Task: estimate the rev-vdW-DF2 result for the (100) face of BeCd₂SeTe₂ in I4̄m2, tetragonal (d_slab = 4.2 Å).
Answer: electron affinity 3.75 eV

Task: estimate the r2SCAN+SOC result for a S substitutional on N in Hf₃GaN₂ in P6₃/mmc, hexagonal (1/16 substitution) (remark: doubtful: it includes the strain energy of another functional's geometry).
Answer: substitution energy 2.35 eV

Task: estimate the HSE06 result for the (112̄0) face of PdGaO₂ in R3̄m, rhombohedral (d_slab = 4.4 Å).
Answer: work function 4.11 eV

Q: What does HSE06+D3(BJ) give for As substituting for Se (site 2 of 5) in TaSn4Se10 in P-3m1 (1 in 30)?
A: The substitution energy is 1.87 eV.

Q: What does r2SCAN give for ErAuPb in F4̄3m, cubic?
A: The density of states within about 0.4 eV of the Fermi level is 1.532 states/eV per atom, the spin polarisation near the Fermi level is -89.41 % and the largest spin moment on one atom is 2.775 μB.

Task: estimate the r2SCAN result for Au₄In₄Sn₃Bi in Pm, monoclinic.
Answer: bulk modulus 56 GPa

Q: What does rev-vdW-DF2 give for Sn substituting for Al (10-fold site) in LaAl in Cmcm (1 in 16) (remark: doubtful: it includes the strain energy of another functional's geometry)?
A: The substitution energy is -0.52 eV.

Q: What does MEAM (force field) give for Pt₃Cu₇ in C2/m, monoclinic?
A: The shear modulus (Hill average) is 46.37 GPa, the Young's modulus (Hill average) is 127.2 GPa, the Poisson's ratio (Hill average) is 0.371, the longitudinal speed of sound in a polycrystal is 4.131 km/s, the transverse speed of sound in a polycrystal is 1.869 km/s and the elastic Debye temperature is 267.6 K.